Simulation summary

Crystal & Symmetry & Case & Method & Remark & Result \\
\hline
Cd4Hg2S4TeSe & P1 & +1.5% biaxial strain in the (001) plane & Stillinger-Weber (force field) & - & energy relative to the unstrained cell 4.178 meV/atom; mean in-plane stress, positive in tension 1.656 GPa \\
SrCuO2 & Cmcm & -3% biaxial strain in the (010) plane, other dimensions held & r2SCAN & - & energy relative to the unstrained cell 18.56 meV/atom; mean in-plane stress, positive in tension -7.527 GPa \\
Na2HgSiS4 & I-42m & -4.5% uniaxial strain along [110] & LDA & - & energy relative to the unstrained cell 10.21 meV/atom; uniaxial stress, positive in tension -3.018 GPa \\
BaWF6 & Fm-3m & +1% uniaxial strain along [001] & PBEsol & - & energy relative to the unstrained cell 0.824 meV/atom; uniaxial stress, positive in tension 1.016 GPa \\
InGa4P2As3 & R3m & -1.2% biaxial strain in the (0001) plane & r2SCAN+rVV10+SOC & - & energy relative to the unstrained cell 3.578 meV/atom; mean in-plane stress, positive in tension -2.156 GPa \\
SrCO3 & R3m & +2% uniaxial strain along [1-100], other dimensions held & BEEF-vdW & - & energy relative to the unstrained cell 1.670 meV/atom; uniaxial stress, positive in tension 2.291 GPa \\
1T-PtS2 & - & +3% biaxial strain in the (10-10) plane, other dimensions held & rVV10 & - & energy relative to the unstrained cell 14.15 meV/atom; mean in-plane stress, positive in tension 3.665 GPa \\
Ga5P3Sb2 & R3m & +1% biaxial strain in the (11-20) plane & PET-OMat-S (machine-learned potential) & - & energy relative to the unstrained cell 1.964 meV/atom; mean in-plane stress, positive in tension 1.256 GPa \\
InS & R-3m & +4.5% shear strain between [11-20] and [0001] & r2SCAN+D3(BJ)-ATM & - & energy relative to the unstrained cell 1.642 meV/atom; shear stress 0.431 GPa \\
CdZn4Te5 & P3m1 & -2% biaxial strain in the (0001) plane & bond-order (force field) & - & energy relative to the unstrained cell 6.462 meV/atom; mean in-plane stress, positive in tension -1.891 GPa \\
RbCu2VS4 & Ama2 & +4.5% shear strain between [100] and [010] & r2SCAN & - & energy relative to the unstrained cell 0.786 meV/atom; shear stress 0.248 GPa \\
CsRbH4N2 & Pm & -1.5% biaxial strain in the (001) plane & PBEsol & - & energy relative to the unstrained cell 0.559 meV/atom; mean in-plane stress, positive in tension -0.383 GPa \\
AuCuF6 & R-3 & +1.5% shear strain between [0001] and [11-20] & r2SCAN+SOC & - & energy relative to the unstrained cell 0.286 meV/atom; shear stress 0.435 GPa \\
In3Al2AsSb4 & R3m & -1.5% biaxial strain in the (0001) plane, other dimensions held & SevenNet-l3i5 (machine-learned potential) & - & energy relative to the unstrained cell 4.639 meV/atom; mean in-plane stress, positive in tension -1.567 GPa \\
cubic BAs & - & +1% biaxial strain in the (110) plane & GFN1-xTB (tight binding) & - & energy relative to the unstrained cell 3.064 meV/atom; mean in-plane stress, positive in tension 3.688 GPa \\
Ti3AlC & Pm-3m & +0.75% uniaxial strain along [110] & SevenNet-l3i5 (machine-learned potential) & - & energy relative to the unstrained cell 0.440 meV/atom; uniaxial stress, positive in tension 1.284 GPa \\
InGa7Se6S2 & P3m1 & +2% uniaxial strain along [11-20] & r2SCAN+D3(BJ)-ATM & - & energy relative to the unstrained cell 2.677 meV/atom; uniaxial stress, positive in tension 1.712 GPa \\
cubic CdO2 & Pa-3 & -3.6% biaxial strain in the (110) plane, other dimensions held & PBEsol & - & energy relative to the unstrained cell 29.65 meV/atom; mean in-plane stress, positive in tension -11.55 GPa \\
Li2BaTiO4 & I-42m & +1.5% uniaxial strain along [001], other dimensions held & r2SCAN & - & energy relative to the unstrained cell 1.079 meV/atom; uniaxial stress, positive in tension 1.683 GPa \\
Ag2HgSiSe3Te & Cm & +1.5% biaxial strain in the (001) plane, other dimensions held & PET-OMat-S (machine-learned potential) & - & energy relative to the unstrained cell 3.470 meV/atom; mean in-plane stress, positive in tension 1.253 GPa \\
ScTaO4 & I-4m2 & -1.5% uniaxial strain along [001] & PBEsol & - & energy relative to the unstrained cell 1.348 meV/atom; uniaxial stress, positive in tension -1.955 GPa \\
ScGaAl2N4 & Cmmm & +2% biaxial strain in the (100) plane, other dimensions held & mBEEF & - & energy relative to the unstrained cell 14.00 meV/atom; mean in-plane stress, positive in tension 11.59 GPa \\
GaAl2N3 & P-3m1 & +2.4% shear strain between [0001] and [1-100] & PBEsol & - & energy relative to the unstrained cell 2.541 meV/atom; shear stress 3.899 GPa \\
InGa3AlSb5 & R3m & +2% biaxial strain in the (0001) plane, other dimensions held & r2SCAN+SOC & - & energy relative to the unstrained cell 8.956 meV/atom; mean in-plane stress, positive in tension 2.263 GPa \\
Ga5PAsSb3 & R3m & +1% uniaxial strain along [11-20] & PBE0 & - & energy relative to the unstrained cell 0.913 meV/atom; uniaxial stress, positive in tension 1.098 GPa \\
ZnHfN2 & I-42d & +0.8% biaxial strain in the (001) plane & PET-MAD-S 1.6 (machine-learned potential) & - & energy relative to the unstrained cell 0.812 meV/atom; mean in-plane stress, positive in tension 1.205 GPa \\
Li2Hg2PSb & R3m & -1.5% uniaxial strain along [1-100], other dimensions held & PET-MAD-S 1.6 (machine-learned potential) & - & energy relative to the unstrained cell 1.112 meV/atom; uniaxial stress, positive in tension -1.123 GPa \\
scheelite-type HfSiO4 & I41/a & -1.2% biaxial strain in the (110) plane & r2SCAN & - & energy relative to the unstrained cell 4.112 meV/atom; mean in-plane stress, positive in tension -5.706 GPa \\
CsK3Cl4 & Cmmm & +3% biaxial strain in the (010) plane & PET-OMAD-S (machine-learned potential) & - & energy relative to the unstrained cell 7.008 meV/atom; mean in-plane stress, positive in tension 1.031 GPa \\
Sc2S3 & R-3c & +1.6% biaxial strain in the (11-20) plane, other dimensions held & r2SCAN+rVV10 & - & energy relative to the unstrained cell 6.592 meV/atom; mean in-plane stress, positive in tension 3.044 GPa \\
SeO2 & Pmc21 & +2% uniaxial strain along [010] & rVV10 & doubtful: it relaxed to a cell whose proportions differ from the given one's by over 8% & energy relative to the unstrained cell 0.366 meV/atom; uniaxial stress, positive in tension 0.422 GPa \\
KYS2 & R-3m & +2% biaxial strain in the (11-20) plane, other dimensions held & WC & - & energy relative to the unstrained cell 6.813 meV/atom; mean in-plane stress, positive in tension 2.063 GPa \\